At the r²SCAN level, CrRuFe2P4 (Pm, no. 6) (remark: doubtful) shows a density of states within about 0.2 eV of the Fermi level of 0.273 states/eV per atom and a spin polarisation near the Fermi level of -46.94 %.
According to HSE06, Dy2RePt3Si4 (P-4m2, no. 115) has a density of states within about 0.2 eV of the Fermi level of 0.266 states/eV per atom, a spin polarisation near the Fermi level of -1.28 % and a largest spin moment on one atom of 5.051 μB.
At the optB88-vdW level, La2GaAl2Sb (P-6m2) shows a density of states within about 0.2 eV of the Fermi level of 0.256 states/eV per atom.
According to PBEsol, Ni4AuIn (C2/m, no. 12) has a density of states within about 0.2 eV of the Fermi level of 1.237 states/eV per atom.